{"formula": "decomposition of surface-bound Ir(CH2CHCH2)(CO)3 to surface-bound Ir(CH2CHCH)(CO)3 and H on Ir(211) already carrying 5.5 H adatoms per nm²", "case": "surface cell area 1.82 nm²", "xc": "optB88-vdW//rev-vdW-DF2", "remark": "the same calculation in rev-vdW-DF2 missed its lab check on clean surfaces' barriers", "energy of the transition state relative to the gas-phase reactant [eV]": -2.20}
{"formula": "reaction Ru(cymene)(tmm)* → Ru(CH2C(CH)CH2)(cymene)* + H* on Ru(0001) precovered with 7.5 NH per nm²", "case": "1.59 nm² cell, cymene: p-cymene, tmm: trimethylenemethane", "xc": "r2SCAN+rVV10//rev-vdW-DF2", "remark": "the same calculation in rev-vdW-DF2 missed its lab check on clean surfaces' barriers; the layer has a lower arrangement that the search missed; any barrier to entering the layer is left out", "energy of the transition state relative to the gas-phase reactant [eV]": -0.41}
{"formula": "Si3H8* → SiH3SiH2SiH2* + H* on the Si-terminated tetragonal MoSi2(112) surface with 9.7 CO/nm² preadsorbed", "case": "surface cell area 1.24 nm²", "xc": "r2SCAN+rVV10//rev-vdW-DF2", "remark": "the same calculation in rev-vdW-DF2 missed its lab check on clean surfaces' barriers; the layer has a lower arrangement that the search missed; the surface itself rearranges; counts from the reactant's rearranged layer; the top may be too high, as its layer is in a higher form than the reactant's; may include a further rebuilding of the surface; any barrier to entering the layer is left out; the top lies below the separated reactants or products", "energy of the transition state relative to the gas-phase reactant [eV]": -0.03}
{"formula": "RhCl(PF3)2* → Rh(PF3)2* + Cl* on Rh(111) precovered with 15.9 Zn/nm²", "case": "surface cell area 1.57 nm²", "xc": "rev-vdW-DF2", "remark": "this method missed its lab check on clean surfaces' barriers", "energy of the transition state relative to the gas-phase reactant [eV]": -2.50, "energy of the transition state less that on the clean surface, both relative to the gas [eV]": 0.75}
{"formula": "reaction Ni(dmap)2* → Ni(CH3N(CH3)CH2C(CH3)O)(dmap)* + H* on Al/Ni-terminated NiAl(110) precovered with 4.9 Al(CH3) per nm²", "case": "1.64 nm² cell, dmap: 1-dimethylamino-2-propoxide", "xc": "optB88-vdW//rev-vdW-DF2", "remark": "the same calculation in rev-vdW-DF2 missed its lab check on clean surfaces' barriers; the barrier may be too high, as the path starts above the reactants' lowest state; any barrier to entering the layer is left out", "energy of the transition state relative to the gas-phase reactant [eV]": -0.18}
{"formula": "the reaction Cu(P(CH3)3)(acac)* → Cu(CH3C(O)CHC(CH2)O)(P(CH3)3)* + H* on Al-terminated θ-CuAl2(001) precovered with 5.5 C2H5 per nm²", "case": "1.83 nm² cell, acac: acetylacetonate", "xc": "RPBE//rev-vdW-DF2", "remark": "the surface itself rearranges; the layer rearranges into a higher form than its reference, and a lower one may exist", "energy of the transition state relative to the gas-phase reactant [eV]": 4.69}
{"formula": "TiF4* → TiF3* + F* on Si-terminated C54-TiSi2(111) with 10.3 Cl/nm² preadsorbed", "case": "surface cell area 1.36 nm²", "xc": "RPBE//rev-vdW-DF2", "remark": "the surface itself rearranges; counts from the reactant's rearranged layer; the top may be too high, as its layer is in a higher form than the reactant's; may include a further rebuilding of the surface; a lower path, on which other bonds change too, may exist; only an estimate, as no saddle converged", "energy of the transition state relative to the gas-phase reactant [eV]": 3.83, "energy of the transition state less that on the clean surface, both relative to the gas [eV]": 3.15}
{"formula": "CH3OH(ads) → CH2OH(ads) + H(ads) on Mo(110) at a CH2CHCHCH2 precoverage of 1.8 nm⁻²", "case": "surface cell area 1.12 nm²", "xc": "rev-vdW-DF2", "remark": "this method missed its lab check on clean surfaces' barriers; the layer has a lower arrangement that the search missed; any barrier to entering the layer is left out", "energy of the transition state relative to the gas-phase reactant [eV]": 0.04}
{"formula": "the reaction Ni(CH2CHCH2)(Cp)* → Ni(cyclo[CCHCHCHCH])(CH2CHCH2)* + H* on Ni-terminated δ-Ni2Si(100) (axes b < a < c) precovered with 7.6 H per nm²", "case": "1.05 nm² cell", "xc": "optB88-vdW//rev-vdW-DF2", "remark": "the same calculation in rev-vdW-DF2 missed its lab check on clean surfaces' barriers; the layer rearranges into a higher form than its reference, and a lower one may exist; DFT didn't follow the whole path", "energy of the transition state relative to the gas-phase reactant [eV]": -0.47}
{"formula": "SiH3CH3(ads) → CH3(ads) + SiH3(ads) on NbSi2(10-12) (Si termination, I precoverage 5.2 nm⁻²)", "case": "surface cell area 1.53 nm²", "xc": "RPBE//rev-vdW-DF2", "remark": "the surface itself rearranges; the layer rearranges into a higher form than its reference, and a lower one may exist; a lower path, on which other bonds change too, may exist", "energy of the transition state relative to the gas-phase reactant [eV]": 2.54}
{"formula": "SiH2I2* scission to SiHI2* + H* on Si-terminated PtSi (011) (axis convention b < a < c) precovered by 5.1 F nm⁻²", "case": "surface cell area 1.58 nm²", "xc": "r2SCAN+rVV10//rev-vdW-DF2", "remark": "the same calculation in rev-vdW-DF2 missed its lab check on clean surfaces' barriers; any barrier to entering the layer is left out", "energy of the transition state relative to the gas-phase reactant [eV]": -0.09}
{"formula": "the reaction SiH3Cl* → SiH2Cl* + H* on Si-terminated IrSi(011) (axes b < a < c) precovered with 4.4 PF3 per nm²", "case": "1.57 nm² cell", "xc": "rev-vdW-DF2", "remark": "this method missed its lab check on clean surfaces' barriers; any barrier to entering the layer is left out", "energy of the transition state relative to the gas-phase reactant [eV]": -0.09}
{"formula": "the reaction Sc(MeCp)3* → Sc(cyclo[C(CH2)CHCHCHCH])(MeCp)2* + H* on Al/Sc-terminated Al3Sc(111) precovered with 6.9 H per nm²", "case": "2.03 nm² cell", "xc": "RPBE//rev-vdW-DF2", "remark": "the barrier may be too high, as the path starts above the reactants' lowest state; the search may have missed a lower arrangement of the layer; any barrier to entering the layer is left out", "energy of the transition state relative to the gas-phase reactant [eV]": 1.68}
{"formula": "splitting of surface-bound Si3H8 into adsorbed SiH3SiH2SiH2 and one hydrogen adatom on the silicon-terminated (110) face of Mo3Si precovered with 14.8 fluorine atoms per square nanometer", "case": "surface cell area 1.35 nm²", "xc": "r2SCAN+rVV10//rev-vdW-DF2", "remark": "the same calculation in rev-vdW-DF2 missed its lab check on clean surfaces' barriers; the layer has a lower arrangement that the search missed; the surface itself rearranges; counts from the reactant's rearranged layer; the top may be too high, as its layer is in a higher form than the reactant's; may include a further rebuilding of the surface; any barrier to entering the layer is left out", "energy of the transition state relative to the gas-phase reactant [eV]": -0.02}
{"formula": "Ru(CO)4* → Ru(CO)3* + CO* step on Al-terminated RuAl(100) already holding 7.4 CO* per nm²", "case": "surface cell area 1.07 nm²", "xc": "r2SCAN+rVV10//rev-vdW-DF2", "remark": "the same calculation in rev-vdW-DF2 missed its lab check on clean surfaces' barriers", "energy of the transition state relative to the gas-phase reactant [eV]": -2.66, "energy of the transition state less that on the clean surface, both relative to the gas [eV]": 0.48}
{"formula": "SiI3OCH3(ads) → SiI2OCH3(ads) + I(ads) on clean Si-terminated ZrSi2(021), axes c < a < b", "xc": "RPBE//rev-vdW-DF2", "energy of the transition state relative to the gas-phase reactant [eV]": 0.48}